Simulation summary

Within LDA, an atomically thin sheet of ScSbSe2Te (#160) (1 layer thick) is found to have a mean electron effective mass of 0.13 electron masses.
Within LDA, ScAlN2 (Pmm2) (remark: doubtful: it includes the strain energy of another functional's geometry) is found to have a formation energy of -1.8 eV per atom.